Computed values

At the r²SCAN+rVV10 level, tetragonal Zr3Ir (I-42m) shows a maximum plasma frequency of 2.26 eV and a plasma frequency ratio (largest/intermediate) of 1.2.

At the r²SCAN+rVV10 level, La4Y2B2N7 (C2/m) shows a maximum plasma frequency of 2.44 eV and a plasma frequency ratio (largest/intermediate) of 2.0.

According to r²SCAN+rVV10, hexagonal La5Ge3 (P63/mcm) has a maximum plasma frequency of 1.98 eV and a plasma frequency ratio (largest/intermediate) of 1.2.

According to r²SCAN+rVV10, Li4B3C (P-3m1) has a maximum plasma frequency of 9.09 eV and a plasma frequency ratio (largest/intermediate) of 3.2.

At the r²SCAN+rVV10 level, orthorhombic nickel monophosphide (Pbca) shows a maximum plasma frequency of 2.88 eV and a plasma frequency ratio (largest/intermediate) of 1.2.

According to r²SCAN+rVV10, tetragonal La2MgGe2 (P4/mbm) has a maximum plasma frequency of 2.39 eV and a plasma frequency ratio (largest/intermediate) of 1.1.

At the r²SCAN+rVV10 level, orthorhombic barium monosilicide (Cmcm) shows a maximum plasma frequency of 2.53 eV and a plasma frequency ratio (largest/intermediate) of 1.9.

According to r²SCAN+rVV10, ZrIr3B4 (P63/m) has a maximum plasma frequency of 4.04 eV and a plasma frequency ratio (largest/intermediate) of 1.6.